When Ti(CH₃O)Cl₃ + CH₃OH → Ti(CH₃O)₂Cl₂ + HCl (gas-phase protonolysis) is calculated with transition-state theory with Eckart tunneling on PBE0-D3(BJ)//ωB97X-D3(BJ) (remark: the same calculation in ωB97M-V missed its lab check on rates), the log10 of the high-pressure-limit rate constant (cm³ molecule⁻¹ s⁻¹) at 100 °C is -16.5, the log10 of the high-pressure-limit rate constant (cm³ molecule⁻¹ s⁻¹) at 200 °C is -16.0, the log10 of the high-pressure-limit rate constant (cm³ molecule⁻¹ s⁻¹) at 300 °C is -15.6 and the log10 of the high-pressure-limit rate constant (cm³ molecule⁻¹ s⁻¹) at 400 °C is -15.4.
We ran HISS on an unsaturated bond on a Si atom bonded to three other Si atoms, close to the interface of SiO₂ on Si(001), model 3 (0.8 Å into the Si from interface 2, total charge 0, reaction: Si• + HCl → Si-Cl + H) (remark: one path at one site in one model; the start was held apart, and is no minimum; the released atom ends up bonded, not free; may include a change elsewhere in the stack; not checked against measurements) and found that its forward reaction barrier is 0.55 eV and its reaction energy ΔE_r (E_FS − E_IS) is -0.62 eV.
When vacancy-compensated La-doped HfO₂ (monoclinic, P21/c) with 12.5% La on cation sites and 3.12% vacancies on O sites (clamped to the polar phase's (001) plane at 0% biaxial strain, in its own lowest orientation, one quasi-random Hf28La4O62 cell) is calculated with r2SCAN (remark: not checked against measurements), the relative energy (polar Pca2_1 film = 0) is -10.1 meV per formula unit.
When SiGe (F-43m) with Mn on 6.25% of the Ge sites (1.5×10²¹ cm⁻³) (ordered alloy, periodic array of neutral dopants, at the undoped r2SCAN lattice, no spin-orbit coupling) is calculated with LAK on r²SCAN geometries (remark: not checked against measurements; its carriers are neither clearly free nor bound), the minority-spin energy shift of the lowest split CBM component (doped minus undoped) is -0.155 eV, the spectral weight of the lowest component of the split conduction band minimum in the minority-spin channel is 66 %, the energy shift on doping of the second-lowest component of the split conduction band minimum in the minority-spin channel is 0.637 eV and the spectral weight of the second-lowest minority-spin level derived from the conduction-band edge is 18 %.
When substitutional Rh at a top-layer Si site of Co/Si-terminated CoSi(100) is calculated with rev-vdW-DF2 (remark: this method missed its lab check on pure metals; the clean slab may be magnetic), the energy to replace one silicon atom with rhodium using the elemental solids as reservoirs is 1.73 eV.
We ran r2SCAN on the Sn_Ga-V_Ga complex in zincblende gallium(III) arsenide in F4̄3m (net spin 2 μB at charge 0 and 1 μB at charge -1) (remark: depends on the cell's size; such values missed their lab check) and found that its structural relaxation energy of the q = 0 state from the atomic positions of the q = -1 state is 0.08 eV, its Huang–Rhys S of the final charge state 0 after a vertical transition at the geometry of charge state -1 is 6.1, its effective mode energy in charge state 0, one-dimensional 0/-1 configuration coordinate is 11 meV, its structural relaxation energy of the q = -1 state from the atomic positions of the q = 0 state is 0.09 eV, its Huang–Rhys S of the final charge state -1 after a vertical transition at the geometry of charge state 0 is 6.5 and its effective mode energy in charge state -1, one-dimensional 0/-1 configuration coordinate is 13 meV.
We ran ωB97M-V/C-PCM//B3LYP-D4 on the aqueous cleavage of the Hf-N bond of HfF3-NH2 (a cluster model of the oxidised surface of a nitride of Hf) by HF2⁻ (3 further explicit waters, etchant at 1 mol/L, a path on which the metal first binds the new group) (remark: this method missed its lab check; includes the metal's uptake of water; the metal may hold too few waters) and found that its G_rel of the product complex (25 °C, reference: infinitely separated reactants) is -269.9 kJ/mol.
When the Si_Al-V_As complex in zincblende aluminum arsenide in F4̄3m (in its lowest form at each charge) is calculated with r2SCAN (remark: not checked against measurements), the lowest principal elastic dipole moment at charge 0 (positive sign: defect expands the lattice) is -16.4 eV, the intermediate principal elastic dipole component, charge 0 (sign convention: positive = expansive) is -16.4 eV and the largest principal value of the elastic dipole tensor in charge state 0 (positive for lattice expansion) is 1.0 eV.
When the recoil ejection of Cl from the surface of (100)-oriented Si₀.₅Ge₀.₅ (2×1 reconstruction, starting termination of one H per dimer atom, subsequent HCl uptake of 3.3 nm⁻²) (kick along the outward normal to the Cl atom, which has 1 Cl-Si bond to the surface and is outermost, 1.22 nm² cell at 0 K, one trajectory after a recoil of 4.246 eV, the departing fragment being the kicked atoms with any ligands that hung on them, less any that have broken away) is calculated with r²SCAN molecular dynamics, the height of the departing fragment above its starting position at 10.69 fs is 0.50 Å, the height of the departing fragment above its starting position at 23.46 fs is 1.02 Å, the height of the departing fragment above its starting position at 38.86 fs is 1.50 Å, the height of the departing fragment above its starting position at 78.46 fs is 2.01 Å and the height of the departing fragment above its starting position at 135.66 fs is 2.50 Å.
When gaseous Co(CO)2(NO)(PMe3) (name: dicarbonyl(nitrosyl)(trimethylphosphine)cobalt) is calculated with PBE0-D3(BJ)//ωB97X-D3(BJ) (remark: not checked against measurements), the vertical ionisation energy (VIE) is 7.34 eV, the adiabatic ionization potential is 6.90 eV, the adiabatic EA is 0.56 eV and the negative-ion vertical detachment energy is 1.27 eV.
When the first intermediate of F⁻ attack on the Si-Ge bond of the SiGe cluster model Si(OH)₂F-GeH₃ in aqueous solution (3 further explicit waters, etchant at 1 mol/L, associative path; at this point: adduct) is calculated with ωB97M-V/SMD//B3LYP-D4, the Wiberg bond index of the Si–Ge bond to the leaving group is 0.86, the intrinsic atomic orbital (IAO) charge on the Si center is 1.63 e and the partial charge on the leaving germanium from intrinsic atomic orbital analysis is 0.10 e.
When the band of the Mo-O stretch of O bonded to Mo (the lower in wavenumber of 2 such; one mode per cell) at the reacting site after the step S-H* + MoO2Cl2 → S-MoO2Cl* + HCl on zinc-blende ZnS(110) slab bearing two intact H₂S, one SH and one H for every three surface Zn atoms (1.2 nm² cell) is calculated with rev-vdW-DF2 (remark: not checked against measurements; the product may have lower forms), the surface-normal component of the infrared intensity per cell is 7.4 km/mol.
When the reaction CH3OH* → CH3O* + H* on Rh(111) precovered with 2.5 Me-amd per nm² (1.57 nm² cell, Me-amd: N,N'-dimethylacetamidinate) is calculated with rev-vdW-DF2 (remark: this method missed its lab check on clean surfaces' barriers; it binds differently on the clean surface; the clean surface's cell may differ in width), the transition-state energy relative to that on the clean surface, both referenced to the gas phase is -0.14 eV.
We ran r2SCAN on selenium-doped GaSb (F-43m) with a dopant concentration of 5.5×10²⁰ atoms/cm³ (3.12% of the antimony replaced) (periodic array of neutral dopants, at the undoped r2SCAN+rVV10 lattice, no spin-orbit coupling) (remark: the same calculation in HSE06 missed its lab check; the mass is rough, as the band is strongly mixed; the sampled k-points may miss some valleys) and found that its electron optical effective mass is 0.193 m₀ and its unscreened plasma frequency is 1.98 eV.
When a Ga atom (bonded to 3 N at 1.89 to 1.91 Å and 1 Cl at 2.40 Å; bonded to the added Cl; 1.2 Å into the GaN from the interface at the Ga face (0001) of GaN) at a Ga dangling bond (backed by three N) with added Cl (charge +2; at the interface at the Ga face (0001) of GaN) in a stack of Al₂SiO₅ film on the GaN(0001) substrate is calculated with PBEsol ΔSCF on HSE06 geometries (remark: atoms' shifts narrowly missed their lab check; one small model of the interface; includes a wider rearrangement of the stack; atoms move off their sites), the E_B(Ga 2p) − ⟨E_B⟩(Ga 2p inside defect-free GaN) is 1.18 eV, the initial-state component of the Ga 2p binding-energy shift, referenced to the average peak position inside the pristine GaN is 1.16 eV and the Ga 2p CLS, final-state term (zero at the mean line inside defect-free GaN) is 0.02 eV.
When gaseous Ru(NH2)2(tmm)(CO)2 (tmm: trimethylenemethane) is calculated with ωB97X-D3(BJ) (remark: a species has a lower, rearranged form), the net dipole moment is 0.10 D.
We ran LDA on wurtzite AlN co-doped with 25% Mg and 25% Hf on the cation sublattice, with the dopants forming complete columns along the c axis (stress-free, Al24Mg12Hf12N48 cell, lowest unconstrained path found for polarization reversal in 48 formula units) (remark: not checked against measurements) and found that its activation barrier for ferroelectric switching is 21.5 meV per formula unit.
When BaTiO₃ perovskite (2 Na_Ba + 1 O vacancy per 8 f.u.) (lowest arrangement found, stress-free, space group Pm, pseudocubic axes a ≤ b ≤ c, single domain at 0 K and fixed strain) is calculated with LDA (remark: the same calculation in r2SCAN+rVV10 missed its lab check; a very soft mode makes the permittivity uncertain along one axis; the cell is polar, so this may be a frozen ferroelectric's response), the mean static relative permittivity is 164, the static relative permittivity along the a axis is 369, the b-axis static k value is 84.5 and the static permittivity parallel to the c axis is 39.7.
We ran HISS on a W vacancy near the interface of a-Al₂O₃ on single-layer WSe₂ (3.2 Å into the monolayer WSe2 from interface 2, at a site bonded to 6 Se) (remark: one site in one model; includes a wider rearrangement of the stack; the carrier is trapped on other atoms nearby; not converged with the cell's size; a broken-symmetry spin state; the same calculation in HSE06 missed its lab check) and found that its U_eff (q = -2) is 0.07 eV and its U_eff (q = -3) is 0.95 eV.
When the reaction Ir(EtCp)(CO)2* → Ir(cyclo[C(CHCH3)CHCHCHCH])(CO)2* + H* on Ir(111) precovered with 1.9 (EtCp) per nm² (1.61 nm² cell) is calculated with r²SCAN+rVV10//rev-vdW-DF2 (remark: the same calculation in rev-vdW-DF2 missed its lab check on clean surfaces' barriers), the transition-state energy relative to the gas-phase reactant is -2.98 eV and the transition-state energy relative to that on the clean surface, both referenced to the gas phase is 0.62 eV.
We ran r²SCAN+rVV10 on a metal-ferroelectric-metal stack of (111)-oriented Pca2_1 Hf₀.₅Zr₀.₅O₂ and Ir(111) electrodes at zero bias (6 cation planes thick, ordered alloy, fcc Ir strained to fit the film, abrupt single-domain model, polarization counted from cubic fluorite, with 1 O removed for each outermost cation at its top interface, polarized away from the top interface, planes counted from the interface that the polarization points away from) (remark: not checked against measurements) and found that its out-of-plane polar cation–anion displacement in cation layer 2 is 0.20 Å, its out-of-plane polar cation–anion displacement in cation layer 3 is 0.20 Å, its out-of-plane polar cation–anion displacement in cation layer 4 is 0.20 Å, its out-of-plane polar cation–anion displacement in cation layer 5 is 0.19 Å and its out-of-plane polar cation–anion displacement in cation layer 6 is 0.26 Å.
When a Hf_Mg center in magnesia in Fm3̄m (charge +1, 1 unpaired electron, no free-carrier scattering, 1e20 defects/cm³, 300 K, relaxation-time approximation) is calculated with PBEsol (partly with r²SCAN force constants) + T-matrix and Boltzmann transport (remark: the same calculation in r2SCAN missed its lab check on dopants that give free carriers; the defect's scattering is probably a little low; leaves out scattering by the defect's spin or reorientation; the force constants are rough; sensitive to a small gap between the defect's levels), the frequency up to which the spectral thermal conductivity integrates to 50% of κ_lat is 7.3 THz and the phonon mean free path Λ corresponding to a normalized cumulative thermal conductivity of 50% is 14 nm.
When the gas-phase protolysis WH2Cl3 + H2 → WH3Cl2 + HCl is calculated with ωB97X-D3(BJ) (remark: a structure keeps a stray imaginary mode), the entropy of reaction at 298 K and 1 bar is 14.6 J/(mol K) and the ΔZPE_rxn is 7.3 kJ/mol.
When the reaction TiCpCl3* → TiCl3* + (Cp)* on Si-terminated C54-TiSi2(111) precovered with 13.9 H per nm² (1.36 nm² cell) is calculated with r²SCAN+rVV10//rev-vdW-DF2 (remark: the same calculation in rev-vdW-DF2 missed its lab check on clean surfaces' barriers; the surface itself rearranges; may include a further rebuilding of the surface; the path may rise further; a lower path may have been missed; only an estimate, as no saddle converged), the intrinsic activation energy of the surface step, from the adsorbed reactant is 2.07 eV and the transition-state energy relative to the gas-phase reactant is 1.47 eV.